First-principles data

| compound | symmetry | system | theory | remark | result |
|---|---|---|---|---|---|
| monoclinic dibarium magnesium disilicate | - | Al_Mg | r²SCAN with HSE06 band edges | - | emission width at 300 K (hole capture at charge 0) 0.58 eV |
| orthorhombic ordered Cd0.5Zn0.5S | No. 26 | Pr_Cd, in the growth that favours it most | r²SCAN with HSE06 band edges | - | formation energy with Fermi level in mid gap 0.78 eV |
| tetragonal zirconium(IV) oxide (ZrO2) | No. 137 | Ru_Zr | DFT-HSE06 | further charges may be stable | zero phonon line (electron capture at charge 0) 2.88 eV; relaxation energy (electron capture at charge 0) 1.36 eV; mean phonon energy (electron capture at charge 0) 62 meV; lower bound on the Huang Rhys factor (electron capture at charge 0) 21.9; classical barrier to nonradiative capture (electron capture at charge 0) 0.43 eV; emission peak if radiative (electron capture at charge 0) 1.53 eV |
| PrOBr | P4/nmm | Br on O's site | DFT-HSE06 | further charges may be stable; 4f levels left out | transition level above valence band (+1/0) 4.96 eV; transition level below conduction band (+1/0) 0.57 eV |